Calculations on orthorhombic HfTi<sub>2</sub>N(100) surface [Cmmm] (6.8 Å thin film) with r2SCAN+SOC yield a surface energy σ of 2.1 J m⁻².
Calculations on Ta2RuCo5 [Cmmm] with SevenNet-l3i5 (machine-learned potential) yield a G<sub>Hill</sub> of 61.85 GPa, a Hill-averaged Young's modulus of 170.5 GPa, an isotropic Poisson ratio (VRH) of 0.379, an isotropic aggregate V<sub>P</sub> of 5.036 km/s, a polycrystalline transverse sound velocity of 2.227 km/s and a θ<sub>D</sub> from elastic constants of 321.5 K.
With r2SCAN+rVV10, we obtain for monoclinic Mg<sub>2</sub>AgInSe<sub>4</sub>(010) surface [Cm] (8.5 Å thin film) a theoretical direct band gap of 1.660 eV.
Calculations on a Pb dopant on an In site (PbIn) (site 2 of 4) in triclinic In<sub>4</sub>Ga<sub>3</sub>P<sub>3</sub>Sb<sub>4</sub> [P1] (1/8 substitution) with vdW-DF2 (remark: doubtful: it includes the strain energy of another functional's geometry) yield an energy of substitution of 0.6 eV.